clean Mo(110) against amorphous HfO2 bearing 6.7 F/nm², initial uptake of MoCl5 with no inhibitor, P_prec = 10 Pa | transition-state theory on r2SCAN+rVV10 (no better than guessing on published processes) (remark: this method missed its lab check on sticking probabilities; first steps on ideal surfaces, not a film's selectivity; one patch of a glass that a learned potential made; the slab has a lower form; this approach missed its lab check on selectivity; uptake on Mo(110) may be too high; uptake on fluorinated HfO2 may be too low) | common logarithm of the uptake-rate ratio Mo(110)/fluorinated HfO2 at 250 °C: 0.0